Computed values

Ta8Nb5 (P-1), neutral Nb-on-Ta antisite (site 4 of 4), 26-atom cell; vdW-DF2; electronic density of states near the Fermi level (within about 0.4 eV): 1.335 states/eV per atom
tetragonal Ir2PdZn4 (I4/mmm, tetragonal), neutral native Pd interstitial, 28-atom cell; vdW-DF; electronic density of states near the Fermi level (within about 0.4 eV): 0.263 states/eV per atom
cubic Nb3Sn; r²SCAN+D3(BJ); electronic density of states near the Fermi level (within about 0.4 eV): 1.094 states/eV per atom
hexagonal NbFeB4 (P6/mmm, hexagonal); v2-sregTM; electronic density of states near the Fermi level (within about 0.4 eV): 0.363 states/eV per atom
tetragonal ZrNiGe2 (P4/nmm, tetragonal); HISS; electronic density of states near the Fermi level (within about 0.4 eV): 0.398 states/eV per atom
orthorhombic Sr2AuGe3 (Fmmm, orthorhombic), Ga atom occupying a Ge lattice site (site 2 of 2), 1 in 12; DFT (r2SCAN); electronic density of states near the Fermi level (within about 0.4 eV): 0.264 states/eV per atom
rhombohedral LaPt4Al3 (R-3m, rhombohedral), Zn atom occupying an Al lattice site (8-fold site), 1 in 21; optB88-vdW; electronic density of states near the Fermi level (within about 0.4 eV): 0.306 states/eV per atom
tetragonal TiCoSi (P4/nmm, tetragonal), neutral Ti-on-Si antisite, 24-atom cell; DFT (LDA); electronic density of states near the Fermi level (within about 0.4 eV): 0.796 states/eV per atom
monoclinic Ba2Mg3Si4 (C2/m, monoclinic); WC; electronic density of states near the Fermi level (within about 0.4 eV): 0.288 states/eV per atom
tetragonal Nb4AlB (P4/mcc, tetragonal); r²SCAN+rVV10; electronic density of states near the Fermi level (within about 0.4 eV): 0.534 states/eV per atom
tetragonal HfTiAuCu (P4mm, tetragonal), Co atom occupying a Cu lattice site, 12.5% Co; DFT-PBEsol; electronic density of states near the Fermi level (within about 0.4 eV): 0.625 states/eV per atom
SrCuGe (P-6m2), Li substituting for Cu, 1 in 8; r²SCAN+rVV10; electronic density of states near the Fermi level (within about 0.4 eV): 0.539 states/eV per atom
tetragonal Pt12AuSb3 (P4/mmm, tetragonal), neutral native Sb interstitial, 32-atom cell; OFR2 (remark: doubtful: the cell's symmetry or starting geometry may have kept it from a lower structure); electronic density of states near the Fermi level (within about 0.4 eV): 0.652 states/eV per atom
cubic TaZn7 (Fm-3m, cubic); OFR2; electronic density of states near the Fermi level (within about 0.4 eV): 0.325 states/eV per atom
tetragonal La2AgCu3As4 (P-4m2, tetragonal), neutral La monovacancy, 30-atom cell; EV93; electronic density of states near the Fermi level (within about 0.4 eV): 0.289 states/eV per atom
orthorhombic LaPd2Sb2 (Cmme, orthorhombic), Hf atom occupying a La lattice site, 1 in 6; DFT (r2SCAN); electronic density of states near the Fermi level (within about 0.4 eV): 0.391 states/eV per atom
D1a WNi4, Mo atom occupying a W lattice site, 16.7% Mo; BEEF-vdW; electronic density of states near the Fermi level (within about 0.4 eV): 1.001 states/eV per atom
rhombohedral In3Se4 (R-3m, rhombohedral), Ti atom occupying an In lattice site (3-fold site), 1 in 12; rVV10; electronic density of states near the Fermi level (within about 0.4 eV): 0.294 states/eV per atom
cubic Sc2PdAg (Fm-3m, cubic); MS-B86bl; electronic density of states near the Fermi level (within about 0.4 eV): 0.707 states/eV per atom
monoclinic MoB (C2/c, monoclinic), Pt atom occupying a Mo lattice site, 1 in 14; DFT-PBEsol; electronic density of states near the Fermi level (within about 0.4 eV): 0.438 states/eV per atom
trigonal ordered Sn0.375Si0.625 (P3m1, trigonal), Al atom occupying a Sn lattice site (next to 3 Si and 1 Sn), 8.33% Al; DFT (LDA); electronic density of states near the Fermi level (within about 0.4 eV): 0.162 states/eV per atom
SrRuRhP2 (I-4m2); hybrid DFT (HSE06); electronic density of states near the Fermi level (within about 0.4 eV): 0.255 states/eV per atom
monoclinic IrPt5Pd4Si5 (C2, monoclinic), far pair; AM05; electronic density of states near the Fermi level (within about 0.4 eV): 0.330 states/eV per atom
tetragonal Hf2Pt9Bi (P4/mmm, tetragonal), neutral Hf-on-Pt antisite (site 3 of 4), 24-atom cell; DFT-PBEsol; electronic density of states near the Fermi level (within about 0.4 eV): 0.488 states/eV per atom